r²SCAN predicts that K3LiSi4 (Pnma) has a square root of the a-axis mean-square displacement of Si at 298 K of 0.137 Å, a root-mean-square displacement of silicon atoms along b at 298 K of 0.157 Å and a 298 K rms displacement ⟨u_c²⟩^(1/2) of silicon atoms of 0.145 Å.

r²SCAN predicts that ScSbO<sub>4</sub> (Cmmm, #65) has a square root of the a-axis mean-square displacement of Sc at 298 K of 0.063 Å, a root-mean-square displacement of scandium atoms along b at 298 K of 0.069 Å, a 298 K rms displacement ⟨u_c²⟩^(1/2) of scandium atoms of 0.054 Å, a square root of the a-axis mean-square displacement of Sb at 298 K of 0.048 Å, a root-mean-square displacement of antimony atoms along b at 298 K of 0.061 Å and a 298 K rms displacement ⟨u_c²⟩^(1/2) of antimony atoms of 0.045 Å.

r2SCAN+U predicts that La<sub>2</sub>CoTiO<sub>6</sub> (P2<sub>1</sub>/c, #14) has a square root of the a-axis mean-square displacement of Ti at 298 K of 0.063 Å, a root-mean-square displacement of titanium atoms along b at 298 K of 0.065 Å, a 298 K rms displacement ⟨u_c²⟩^(1/2) of titanium atoms of 0.063 Å, a square root of the a-axis mean-square displacement of O at 298 K of 0.082 Å, a root-mean-square displacement of oxygen atoms along b at 298 K of 0.086 Å and a 298 K rms displacement ⟨u_c²⟩^(1/2) of oxygen atoms of 0.084 Å.

r2SCAN+U predicts that MgCrF<sub>4</sub> (C2/c, #15) has a square root of the a-axis mean-square displacement of F at 298 K of 0.102 Å, a root-mean-square displacement of fluorine atoms along b at 298 K of 0.118 Å and a 298 K rms displacement ⟨u_c²⟩^(1/2) of fluorine atoms of 0.102 Å.

r2SCAN+rVV10 gives Ag2 Mg1 Si1 Te4 (#121) a 298 K rms displacement ⟨u_c²⟩^(1/2) of tellurium atoms of 0.133 Å and a √⟨u_⊥c²⟩ of Te at 298 K of 0.140 Å.

r2SCAN+rVV10 predicts that CdI2-type HfSe<sub>2</sub> has a 298 K rms displacement ⟨u_c²⟩^(1/2) of hafnium atoms of 0.119 Å, a √⟨u_⊥c²⟩ of Hf at 298 K of 0.081 Å, a 298 K rms displacement ⟨u_c²⟩^(1/2) of selenium atoms of 0.098 Å and a √⟨u_⊥c²⟩ of Se at 298 K of 0.088 Å.

r²SCAN predicts that K<sub>3</sub>Si(NO<sub>3</sub>)F<sub>6</sub> (P6<sub>3</sub>/mmc, #194) has a 298 K rms displacement ⟨u_c²⟩^(1/2) of potassium atoms of 0.163 Å, a √⟨u_⊥c²⟩ of K at 298 K of 0.136 Å, a 298 K rms displacement ⟨u_c²⟩^(1/2) of silicon atoms of 0.114 Å, a √⟨u_⊥c²⟩ of Si at 298 K of 0.116 Å, a 298 K rms displacement ⟨u_c²⟩^(1/2) of nitrogen atoms of 0.128 Å and a √⟨u_⊥c²⟩ of N at 298 K of 0.125 Å.

r²SCAN predicts that Ba<sub>3</sub>Co(CN)<sub>3</sub> (P6<sub>3</sub>/m, #176) has a 298 K rms displacement ⟨u_c²⟩^(1/2) of barium atoms of 0.094 Å, a √⟨u_⊥c²⟩ of Ba at 298 K of 0.112 Å, a 298 K rms displacement ⟨u_c²⟩^(1/2) of cobalt atoms of 0.099 Å, a √⟨u_⊥c²⟩ of Co at 298 K of 0.091 Å, a 298 K rms displacement ⟨u_c²⟩^(1/2) of carbon atoms of 0.098 Å and a √⟨u_⊥c²⟩ of C at 298 K of 0.099 Å.

r²SCAN gives MnHC<sub>2</sub>O<sub>3</sub> (P2<sub>1</sub>/c, #14) a square root of the a-axis mean-square displacement of Mn at 298 K of 0.109 Å, a root-mean-square displacement of manganese atoms along b at 298 K of 0.095 Å, a 298 K rms displacement ⟨u_c²⟩^(1/2) of manganese atoms of 0.121 Å, a square root of the a-axis mean-square displacement of H at 298 K of 0.194 Å, a root-mean-square displacement of hydrogen atoms along b at 298 K of 0.168 Å and a 298 K rms displacement ⟨u_c²⟩^(1/2) of hydrogen atoms of 0.145 Å.

r²SCAN gives CaBi(BO<sub>3</sub>)<sub>2</sub> (R-3, #148) a 298 K rms displacement ⟨u_c²⟩^(1/2) of calcium atoms of 0.080 Å, a √⟨u_⊥c²⟩ of Ca at 298 K of 0.084 Å, a 298 K rms displacement ⟨u_c²⟩^(1/2) of bismuth atoms of 0.076 Å, a √⟨u_⊥c²⟩ of Bi at 298 K of 0.068 Å, a 298 K rms displacement ⟨u_c²⟩^(1/2) of boron atoms of 0.090 Å and a √⟨u_⊥c²⟩ of B at 298 K of 0.075 Å.

r2SCAN+U predicts that CoFeAlO4 (P4122) has a 298 K rms displacement ⟨u_c²⟩^(1/2) of cobalt atoms of 0.067 Å, a √⟨u_⊥c²⟩ of Co at 298 K of 0.066 Å, a 298 K rms displacement ⟨u_c²⟩^(1/2) of iron atoms of 0.065 Å, a √⟨u_⊥c²⟩ of Fe at 298 K of 0.064 Å, a 298 K rms displacement ⟨u_c²⟩^(1/2) of aluminum atoms of 0.061 Å and a √⟨u_⊥c²⟩ of Al at 298 K of 0.061 Å.

r²SCAN predicts that La<sub>3</sub>CuO<sub>6</sub> (P2/m, #10) has a square root of the a-axis mean-square displacement of La at 298 K of 0.067 Å, a root-mean-square displacement of lanthanum atoms along b at 298 K of 0.073 Å, a 298 K rms displacement ⟨u_c²⟩^(1/2) of lanthanum atoms of 0.071 Å, a square root of the a-axis mean-square displacement of Cu at 298 K of 0.072 Å, a root-mean-square displacement of copper atoms along b at 298 K of 0.059 Å and a 298 K rms displacement ⟨u_c²⟩^(1/2) of copper atoms of 0.069 Å.

r2SCAN+rVV10 gives Nd<sub>4</sub>N<sub>2</sub>Te<sub>3</sub> (Pnma, #62) a square root of the a-axis mean-square displacement of Te at 298 K of 0.099 Å, a root-mean-square displacement of tellurium atoms along b at 298 K of 0.109 Å and a 298 K rms displacement ⟨u_c²⟩^(1/2) of tellurium atoms of 0.097 Å.

r2SCAN+U gives Ba<sub>3</sub>Mn<sub>2</sub>ZrO<sub>9</sub> (P6<sub>3</sub>/mmc, #194) a 298 K rms displacement ⟨u_c²⟩^(1/2) of oxygen atoms of 0.078 Å and a √⟨u_⊥c²⟩ of O at 298 K of 0.079 Å.

r²SCAN gives Ti<sub>2</sub>Ni<sub>2</sub>SnSb (I-42d, #122) a 298 K rms displacement ⟨u_c²⟩^(1/2) of antimony atoms of 0.067 Å and a √⟨u_⊥c²⟩ of Sb at 298 K of 0.067 Å.

r²SCAN gives karrooite (MgTi<sub>2</sub>O<sub>5</sub>) a square root of the a-axis mean-square displacement of Mg at 298 K of 0.073 Å, a root-mean-square displacement of magnesium atoms along b at 298 K of 0.072 Å, a 298 K rms displacement ⟨u_c²⟩^(1/2) of magnesium atoms of 0.069 Å, a square root of the a-axis mean-square displacement of Ti at 298 K of 0.060 Å, a root-mean-square displacement of titanium atoms along b at 298 K of 0.062 Å and a 298 K rms displacement ⟨u_c²⟩^(1/2) of titanium atoms of 0.067 Å.